{"compound": "inward diffusion of H at the Mo(110) surface", "system": "the most weakly bound atom of an adsorbed layer of 10.7 H atoms/nm² (6 per cell), with the others left on the surface, from its most stable site on the surface to that up to 2.15 Å deep", "method": "rev-vdW-DF2", "remark": "not checked against measurements; rough, as the saddle is mainly a motion of other atoms; the saddle leads to a state with another adatom moved", "rate prefactor (300 °C) [s⁻¹]": 9e+12}
{"compound": "orthorhombic ZrSi2(021)", "space_group": "Cmcm", "system": "outer planes as cut: Si/Zr/Zr/Si at depths of 0.0/0.7/0.9/1.6 Å, axes: 3.7 × 14.8 × 3.7 Å", "method": "optB88-vdW//rev-vdW-DF2", "remark": "not checked against measurements", "surface energy (at mid-range chemical potentials) [J/m2]": 1.9}
{"compound": "NiSi(010) (clean surface, Pnma indexing, b = shortest axis)", "system": "O atom (bonded to C, and to Si of the surface; O-C 1.30 Å, O-surface Si 1.81 Å) of intact adsorbed W(CO)6, adsorbed at a surface density of 0.89 × 10¹⁴ per cm²", "method": "r2SCAN ΔSCF on r2SCAN+rVV10 geometries", "remark": "its lab check passed, but had no case like this; the thin slab distorts; the surface is metastable, as it has a lower form; a bond of the surface opens", "core-level O 1s binding energy (from the Fermi level, calibrated to one measured line) [eV]": 531.82}
{"compound": "bare AlN (10-10) substrate", "system": "surface N atom (bonded to 2 Al, and to S of the adsorbate; 0.4 Å above the adsorbate-free surface's top heavy atom) beside reacted SF6 (split into F3S (on N) and 3 × F (on Al)), adsorbed at a surface density of 1.08 × 10¹⁴ per cm²", "method": "r2SCAN ΔSCF on r2SCAN+rVV10 geometries", "remark": "its lab check passed, but had no case like this; other products may be lower", "initial-state part of the N 1s shift (relative to the substrate's own line) [eV]": 3.63}
{"compound": "the gas-phase ion-pair formation e⁻ + GaBr → Ga⁺ + Br⁻ + e⁻", "method": "r2SCAN-D4//ωB97X-D3(BJ)", "remark": "not checked against measurements", "thermochemical threshold energy at 0 K [eV]": 7.08}
{"compound": "gaseous W(vinyl)F5", "system": "name: pentafluoro(vinyl)tungsten", "method": "ωB97M-V//ωB97X-D3(BJ)", "change in the cation's energy on relaxing from the neutral's geometry (the cation is rearranged) [eV]": -1.72, "change in the anion's energy on relaxing from the neutral's geometry [eV]": -0.43}
{"compound": "amorphous 1:1:4 indium-gallium-zinc oxide", "system": "O atom (neighbours Zn at 1.98 Å (which has 4 O), Zn at 1.99 Å (4 O), In at 2.19 Å (5 O), In at 2.40 Å (6 O); 2.53 Å from the defect) at interstitial H (charge -1; as H on metal; nearest metals In at 1.8 Å, In at 2.0 Å, Zn at 3.0 Å, Zn at 3.0 Å and Zn at 3.2 Å)", "method": "LAK ΔSCF on r2SCAN geometries", "remark": "not checked against measurements; a learned potential made the glass; usually not the lowest form at this charge; includes a lasting rearrangement of the glass; without the cell's charged background, about 0.2 eV higher per unit of positive charge", "core-level O 1s binding-energy shift (relative to its element's mean in the defect-free film) [eV]": -0.76}
{"compound": "orthorhombic V3B4", "space_group": "Immm", "method": "RPBE + Boltzmann transport", "remark": "the same calculation in r2SCAN missed its lab check", "phonon-limited resistivity at 295 K (along a) [μΩ cm]": 9.01, "phonon-limited resistivity at 295 K (along b) [μΩ cm]": 11.8, "phonon-limited resistivity at 295 K (along c) [μΩ cm]": 11.3, "phonon-limited resistivity at 295 K (averaged over directions) [μΩ cm]": 10.5}
{"compound": "hydrogenated amorphous silicon-carbon alloy (a-SiC:H) with 42 at.% H (model composition Si40C44H60)", "system": "one NH3 molecule, at the transition state in the bottleneck of one cell, centered 1.47 Å from the nearest atom of the unperturbed glass, shortest contact H···H 1.58 Å", "method": "r2SCAN+rVV10", "remark": "the glass is a bond-switching model; a lower path may be missing", "Bader charge of the molecule [e]": 0.00, "longest bond length in the molecule [Å]": 1.021, "largest displacement of an atom of the glass [Å]": 0.82, "strain energy of the glass [eV]": 1.08}
{"compound": "splitting of a free PHCl2 molecule into neutral PCl2 and H fragments", "method": "CCSD(T)//ωB97X-D3(BJ)", "remark": "not checked against measurements", "bond dissociation energy at 0 K [eV]": 3.06}
{"compound": "(10-14) CoCl2 with one additional CoCl2 unit", "system": "reaction Co(CH3)* + Cl* → CoCl(CH3)(g) at the added Co atom (originally bonded to 4 Cl), A = 1.49 nm² per surface cell", "method": "rev-vdW-DF2//r2SCAN+rVV10", "remark": "not checked against measurements; another spin state is close in energy; its electronic state is in doubt", "desorption energy of the etch product [eV]": 1.40}
{"compound": "gas-phase dissociative ionization e⁻ + Si(OEt) → Si⁺ + OEt + 2 e⁻", "method": "PBE0-D3(BJ)//ωB97X-D3(BJ)", "remark": "not checked against measurements; a structure keeps a stray imaginary mode", "thermochemical threshold energy at 0 K [eV]": 12.56}
{"compound": "Ge-substituted GaN (P63mc, N-site dopant fraction 2.78%, dopant concentration 1.2×10²¹ cm⁻³)", "system": "periodic charge-neutral doping, pristine r2SCAN lattice constants, SOC not included", "method": "r²SCAN", "remark": "not checked against measurements", "band velocity relative to the undoped band's (corrected for the array's band folding, valence band, at the level that one hole per dopant would reach)": 0.96, "spectral weight kept by the unfolded band (valence band, at the level that one hole per dopant would reach) [%]": 69, "share of the band on Ge (valence band, at the level that one hole per dopant would reach) [%]": 0.4, "share of the band on the replaced atom before doping (valence band, at the level that one hole per dopant would reach) [%]": 2.1}
{"compound": "monoclinic ZnGaInO4", "space_group": "P2/m", "system": "Sn-vacancy pair (SnIn–VIn), Ga and Zn ordered in rows, charge -1, spin 1/2, on the In site with 6 O at a mean 2.19 Å and the In site with 6 O at a mean 2.19 Å, about C1 symmetry, nucleus: In with 6 O at 2.09 to 2.27 Å, 2.23 Å from the atom with the most spin", "method": "r2SCAN on HSE06 geometries", "remark": "the isotropic part lacks core polarization", "isotropic ¹¹⁵In hyperfine coupling a [MHz]": -78.5, "axial ¹¹⁵In hyperfine coupling b (A∥ = a + 2b) [MHz]": -2.41}
{"compound": "O vacancy in an Mo(110)-electrode stack of (010) m-HfO2 holding 5.6 more O per nm²", "system": "N = 9.4×10¹³ cm⁻², m-HfO2 site coordinated to 4 Hf, 9.5 Å from the electrode's outermost plane at interface 2", "method": "r²SCAN", "remark": "one site in one model; not checked against measurements", "formation energy at the electrode's Fermi level (against O2 molecules) [eV]": 6.78, "scavenging energy to move this site's O into the electrode (negative if favourable) (between the electrode's inner atoms) [eV]": 5.93, "energy to move this site's O to the nearer interface (negative if favourable) [eV]": 2.80}
{"compound": "gaseous Ga(EtCp)Me", "system": "name: (ethylcyclopentadienyl)(methyl)gallium", "method": "ωB97X-D3(BJ)", "zero-point energy [eV]": 4.778}
{"compound": "monoclinic HfO2", "system": "C interstitial (C_i), charge -1, spin 1/2, about C1 symmetry, nucleus: O with 4 Hf at 2.12 to 2.32 Å, 2.64 Å from the atom with the most spin", "method": "PBEsol on HSE06 geometries", "remark": "this charge is never the stable one; the sign means little, as η is near 1", "quadrupole coupling eQVzz/h of ¹⁷O [MHz]": 0.42}
{"compound": "P42/nmc-phase Hf0.5Zr0.5O2 whose cation sites are 6.25% Zn and whose O sites are 3.12% vacant, the vacancies compensating the dopant", "system": "stress-free, Hf15Zr15Zn2O62 SQS supercell, one configuration", "method": "HSE", "remark": "not checked against measurements", "shortest edge of the pseudocubic cell [Å]": 5.070, "middle edge of the pseudocubic cell [Å]": 5.077, "longest edge of the pseudocubic cell [Å]": 5.167}
{"compound": "AbbA CaB-stacked parallel CdBr2-on-InSe heterobilayer", "system": "stacking sequence read from the bottom up, capital letters denote anions, lattice-matched by strain", "method": "optB86b-vdW", "remark": "not checked against measurements", "valence band maximum relative to the vacuum above [eV]": -6.054, "conduction band minimum relative to the vacuum above [eV]": -4.555}
{"compound": "ZrH2⁻ formation by electron attachment to gas-phase ZrH2Cl with loss of a neutral chlorine atom", "method": "CCSD(T)//ωB97X-D3(BJ)", "remark": "not checked against measurements; a structure keeps a stray imaginary mode", "thermochemical threshold energy at 0 K [eV]": 4.54}
{"compound": "GaMe3 adsorbed on bare α-Al2O3(0001)", "system": "coverage 0.73 per nm², intact", "method": "r2SCAN+rVV10", "remark": "at best metastable, as a reacted form is lower in r2SCAN+rVV10", "deformation energy of the surface [eV]": 0.83, "deformation energy of the adsorbate [eV]": 1.26, "interaction energy of the deformed adsorbate and surface [eV]": -3.89, "nonlocal dispersion term of the adsorption energy [eV]": -0.46}
{"compound": "Al3Zr", "space_group": "I4/mmm", "system": "interstitial Al, D023 structure", "method": "RPBE", "remark": "the same calculation in r2SCAN missed its lab check on diffusion in compounds", "migration barrier (in the basal plane) [eV]": 0.71, "activation energy of diffusion, formation plus migration (in the basal plane, stoichiometric crystal at 300 °C) [eV]": 2.91}
{"compound": "Zr-doped polar orthorhombic (Pca2_1) HfO2 with Zr on 75% of cation sites, the dopants filling adjacent cation planes normal to the polar phase's c axis in turn", "system": "stress: 0, cell: Zr24Hf8O64, polarization switching: homogeneous, path: via tetragonal", "method": "GGA-PBEsol", "remark": "the same calculation in r2SCAN+rVV10 missed its lab check; real films switch at far lower fields", "intrinsic coercive field from the path's steepest slope (forward) [MV/cm]": 12.4, "intrinsic coercive field from the path's steepest slope (backward) [MV/cm]": 12.4}
{"compound": "clean (100) surface of TiN", "system": "reaction CF3C2H4SH → C3H4F3S* + H* (by C-H scission, with the H going to the surface's N), slab cell with a surface area of 1.16 nm²", "method": "rev-vdW-DF2//r2SCAN+rVV10", "remark": "not checked against measurements", "reaction energy (from the separated reactants to the adsorbed products, with the surface annealed) [eV]": -0.15}
{"compound": "α-quartz SiO2", "system": "vanadium-on-Si substitution, most stable configuration of each charge state", "method": "r²SCAN", "remark": "the supercell may bias an open shell's anisotropy; not checked against measurements", "slope of the formation energy with tensile biaxial strain in the (001) plane (charge -1, Fermi level at the valence band top) [meV/%]": -68, "slope of the formation energy with tensile strain under uniaxial stress along [100] (charge -1, Fermi level at the valence band top, minimum over orientations) [meV/%]": -43, "slope of the formation energy with tensile strain under uniaxial stress along [100] (charge -1, Fermi level at the valence band top, maximum over orientations) [meV/%]": 1}
{"compound": "Si0.5Ge0.5(100)-(2×1), with one H on each dimer atom", "system": "reaction GeH4 → GeH3* + H* (opening one of the surface's Si-Ge bonds), 1.22 nm² cell", "method": "HSE06-D3(BJ)//r2SCAN+rVV10 with a ωB97M-V cluster correction", "remark": "not checked against measurements; one random arrangement of the alloy", "reaction energy (from the separated reactants to the adsorbed products) [eV]": -0.47}
{"compound": "gaseous [LiH]2", "system": "name: lithium hydride dimer", "method": "PBE0-D3(BJ)//ωB97X-D3(BJ)", "remark": "not checked against measurements; the ion is at best metastable", "adiabatic electron affinity (the anion is rearranged) [eV]": 0.15, "anion vertical detachment energy (the anion is rearranged) [eV]": 1.13}
{"compound": "Pd2Si", "space_group": "P-62m", "system": "Pd on Si's site paired with one Si vacancy", "method": "r²SCAN", "remark": "not checked against measurements; the vibrations may not be converged with the k-points; a lower path may exist; may not be converged with the cell's size; the crystal distorts easily, so it may depend on the cell; may be far off, as the crystal is nearly unstable; an unusually small prefactor, for which the harmonic approximation is untested", "Vineyard attempt frequency (in the basal plane) [THz]": 0.00047}
{"compound": "Ga-doped Si (Fd-3m, 3.9×10²⁰ cm⁻³, 0.781 at.% substitutional Ga)", "system": "periodic charge-neutral doping, pristine r2SCAN lattice constants, SOC not included", "method": "LAK on r2SCAN geometries", "remark": "not checked against measurements", "dopant scattering potential for holes (rms matrix element times cell volume, between states 0.50 Å⁻¹ apart and 0.23 eV from the band edge) [eV Å³]": 53}
{"compound": "HF on Si-terminated tetragonal MoSi2(112)", "method": "RPBE//rev-vdW-DF2", "remark": "the same calculation in rev-vdW-DF2 missed its lab check", "adsorption energy (negative if bound) [eV]": -0.09}
{"compound": "bare TiSi2 (001) substrate (C54 phase)", "system": "intact adsorbed RuCp2, adsorbed at a surface density of 0.64 × 10¹⁴ per cm²", "method": "r2SCAN on r2SCAN+rVV10 geometries", "remark": "the thin slab distorts; the surface is metastable, as it has a lower form; partly dissociated, with a bond stretched by over 18%", "work function with the adsorbate [eV]": 3.53}
{"compound": "β-Si3N4(0001) covered with NH2 (6.0 nm⁻²) and NH (6.0 nm⁻²)", "system": "band of the symmetric N-H stretch of weakly hydrogen-bonded NH2 bonded to Si (2 modes per cell) at the reacting site before the step N-H* + SiMe3Cl → N-SiMe3* + HCl, A_cell = 1.5 nm²", "method": "rev-vdW-DF2", "mean length of the stretching bonds [Å]": 1.021}